{"formula": "SiO2 on pseudomorphic Si0.75Ge0.25(001) with the in-plane lattice constant of Si", "case": "Si dangling bond (backed by two Si and one Ge, a model of the Pb1 centre) with added NH2 near the interface, 1.0 Å into the Si0.75Ge0.25 from interface 1", "xc": "r2SCAN", "remark": "one site in one model; the site was built around H, so may be tight; a lower structure may be missing; the passivant also bonds to other atoms; its depth differs with its charge; not checked against measurements", "binding energy (positive if bound) relative to a free NH2 radical, charge 0 before and after [eV]": 3.67, "NH2 removal energy to a free NH2 radical with EF at the Si0.75Ge0.25 valence-band maximum [eV]": 3.67, "ΔEb (positive if bound) vs. free •NH2, EF = (E_VBM + E_CBM)/2 of Si0.75Ge0.25 [eV]": 3.67, "energy released on binding a free NH2 radical, EF at the CBM of Si0.75Ge0.25 [eV]": 3.66}
{"formula": "a Si dangling bond (backed by two Si and one O) with added NH2 near the interface of HfO2/SiO2 on Si(001)", "case": "0.5 Å into the Si from interface 4, the lower (001) face of Si against SiO2", "xc": "r2SCAN", "remark": "one site in one model; the site was built around H, so may be tight; a lower structure may be missing; its depth differs with its charge; not checked against measurements", "binding energy (positive if bound) relative to a free NH2 radical, charge 0 before and after [eV]": 4.29, "NH2 removal energy to a free NH2 radical with EF at the silicon valence-band maximum [eV]": 4.29, "Eb relative to an isolated NH2 radical (positive if bound), EF at midgap of Si [eV]": 4.29, "energy to remove the bound NH2 as a free radical, with EF at the CBM of Si [eV]": 4.29}